DFT results

Q: What does DD-PBE0 on HSE06 geometries give for Mg on Si's site next to P on Si's site in 4H-SiC (P63mc) (4H polytype, charge 0, spin 1/2, on the quasi-cubic site of Si and the quasi-cubic site of Si, about C1 symmetry, nucleus: C with 4 Si at 1.88 to 1.90 Å, 2.88 Å from the atom with the most spin)?
A: The ¹³C Fermi contact term a is 14.6 MHz, the anisotropic ¹³C HFC A_aniso (A∥ = A_iso + 2A_aniso) is 6.22 MHz and the Voronoi spin population of the atom is 0.056 electrons.

Task: estimate the PBEsol on HSE06 geometries result for Sn_C–V_C in cubic diamond (C) (charge -1, spin 1/2, about C2h symmetry, nucleus: C with 4 C at 1.54 to 1.55 Å, 2.41 Å from the atom with the most spin, mean of 4 alike) (remark: not a gapped ground state in this method).
Answer: ¹³C Fermi contact term a 7.94 MHz, anisotropic ¹³C HFC A_aniso (A∥ = A_iso + 2A_aniso) 1.40 MHz and Voronoi spin population of the atom 0.010 electrons